Calculated properties

| crystal | space group | case | method | remark | result |
|---|---|---|---|---|---|
| SnSi3C2Ge2 | Fmm2 | (110) surface, 7.4 Å film | HSE | doubtful: it includes the strain energy of another functional's geometry | surface formation energy 1.00 J m-2 |
| Ag2MnSnS4 | I-42m | Al substituting for Sn, 1 in 4 | GGA-PBEsol | - | density of states within about 0.4 eV of the Fermi energy 0.227 states/eV per atom; spin polarization around the Fermi energy 73.63 %; cell spin magnetic moment 18.91 μ_B; largest on-site spin moment 3.967 μ_B |
| Al3P2As | P-4m2 | neutral Al vacancy (site 4 of 4), 48-atom cell | GGA-PBEsol | doubtful | cell spin magnetic moment 0.166 μ_B; largest on-site spin moment 0.017 μ_B |
| SrPd2Bi | R-3m, no. 166 | neutral native Pd interstitial (Pd_i), 32-atom cell, from the pure elements | GGA-PBEsol | - | defect formation energy -0.27 eV |
| Co4CuGa5 | P4/mmm, no. 123 | (110) surface plane, 8.0 Å film | r²SCAN | - | ⟨d_NN⟩ 2.447 Å; slab thickness between the outermost nuclei 6.559 Å; shortest interatomic distance d_min 2.399 Å |
| Rb3TaS2Se2 | Fmm2, no. 42 | - | GGA-PBEsol | - | atomic volume 33.4 Å³ per atom |
| MnAuCuAl | F-43m, no. 216 | (110) surface plane, 6.5 Å film | GGA-PBEsol | doubtful | spin polarization around the Fermi energy -26.18 % |
| Ca2MnO3 | Immm, no. 71 | - | GGA-PBEsol | - | total magnetic moment per atom 0.83 Bohr magnetons per atom |
| NbSiC2 | Pmn2_1, no. 31 | neutral Nb vacancy (V_Nb), 32-atom cell, from the pure elements | optB88-vdW | doubtful: it includes the strain energy of another functional's geometry | defect formation energy 2.51 eV |
| MnAl | Pm-3m | Sc substituting for Mn, 1 in 16 | r²SCAN | - | density of states within about 0.4 eV of the Fermi energy 0.627 states/eV per atom; spin polarization around the Fermi energy -19.87 %; cell spin magnetic moment 41.79 μ_B; largest on-site spin moment 2.969 μ_B |
| Sc2Ir6B | Fm-3m, no. 225 | - | PET-OMAD-S (machine-learned potential) | - | enthalpy of formation -0.74 eV/atom |
| Ti2MoAl | P4/mmm, no. 123 | neutral Al-on-Ti antisite defect (Al_Ti), 32-atom cell, from the pure elements | r2SCAN+SOC | - | defect formation energy 0.44 eV |
| Zr2Rh2In | P4/mbm | neutral In interstitial, 30-atom cell, from the pure elements | r²SCAN | doubtful | defect formation energy 2.27 eV |
| Ga4AsP2Bi | P-42m, no. 111 | - | GGA-PBEsol | - | enthalpy of formation -0.18 eV/atom |
| M-gadolinium orthoniobate | - | (010) surface plane, 5.5 Å film | r²SCAN | - | surface formation energy 1.21 J m-2 |
| LiTiNO | Pmmn, no. 59 | neutral Ti-on-Li antisite defect (Ti_Li), 32-atom cell | r²SCAN | - | calculated largest energy gap near the Fermi level 0.917 eV; calculated energy of the lowest unoccupied state relative to the highest occupied state 0.000 eV |
| Hg3Zn3S4Se2 | Pmm2, no. 25 | neutral S-on-Se antisite defect (S_Se) (next to 4 Hg), 24-atom cell, from the pure elements | r2SCAN+D3(BJ)-ATM+SOC | doubtful: it includes the strain energy of another functional's geometry | defect formation energy -0.07 eV |
| Hf2TiGa2 | P4/mbm | Si substituting for Ga, 1 in 12 | SevenNet-l3i5 (machine-learned potential) | - | substitutional energy -0.95 eV |
| Hf3Au2Al | Fd-3m, no. 227 | neutral Al vacancy (V_Al), 24-atom cell | r²SCAN | - | mean outward displacement of first-shell atoms from the defect site -0.058 Å; max. displacement of host atoms 0.058 Å |
| BaMgAu2 | - | (11-20)-oriented slab, about 14 Å thick (on the ordered crystal's own axes), with Ag for the outermost Au | GGA-PBEsol | - | density of states within about 0.2 eV of the Fermi energy 0.552 states/eV per atom |
| Pt2CuS4 | P2/m, no. 10 | Zn substituting for Cu (Zn_Cu), 1 in 4 | HSE | - | substitutional energy -0.07 eV |
| MgTi2C | P63/mmc | - | GGA-PBEsol | - | enthalpy of formation -0.51 eV/atom |
| Ti3Co | Imm2, no. 44 | - | SevenNet-0 (machine-learned potential) | doubtful: it relaxed to a cell whose proportions differ from the given one's by over 8% | K_0 128 GPa |
| MAX-phase Zr2InN | - | S substituting for N (S_N), 1 in 8 | MS0 | doubtful: it includes the strain energy of another functional's geometry | substitutional energy 1.52 eV |
| NbPd | P4/mmm | (110) surface, 11.8 Å film | LDA | - | density of states within about 0.2 eV of the Fermi energy 0.887 states/eV per atom |
| ordered Cd0.8Hg0.2S0.8Se0.2 | Imm2, no. 44 | (010) surface plane, 8.3 Å film | HSE | - | calculated VBM–CBM gap 1.97 eV |
| Ba3Hf2MnO9 | P-3m1, no. 164 | neutral O vacancy (V_O) (next to 1 Hf and 1 Mn), 30-atom cell | BLYP | - | cell spin magnetic moment 7.995 μ_B; largest on-site spin moment 3.533 μ_B |
| LiMnO2 | Fddd | Pb substituting for Li, 1 in 8 | GGA-PBEsol | - | substitutional energy 5.32 eV |
| CaCuAuSiSe4 | C2, no. 5 | - | GGA-PBEsol | - | ρ 5.928 g/cm³; ⟨d_NN⟩ 2.420 Å; a-axis lattice constant 9.495 Å; b 7.507 Å; length of lattice vector c 6.715 Å; conventional unit cell angle β 131.0 ° |
| α-tellurium(IV) oxide | P4_12_12, no. 92 | Co substituting for Te (Co_Te), 1 in 8 | r²SCAN | - | cell spin magnetic moment 3 μ_B; largest on-site spin moment 2.108 μ_B |
| Nb4Cr4CN3 | Amm2, no. 38 | Cl substituting for N (Cl_N) (site 2 of 2), 1 in 6 | r²SCAN | - | a-axis lattice constant 3.061 Å; b 6.136 Å; length of lattice vector c 14.98 Å; average distance from the impurity site to the 6 nearest atoms 2.390 Å; change in average atomic volume 4.580 % |
| Cd3HgSe4 | Pm | - | r²SCAN | - | a-axis lattice constant 7.097 Å; b 4.351 Å; length of lattice vector c 7.524 Å |